First-principles data

Compound, Symmetry, Case, Theory, Work function [eV]
AgZnTe2, I-42d, "(110) surface, 6.6 Å film", r2SCAN, 5.68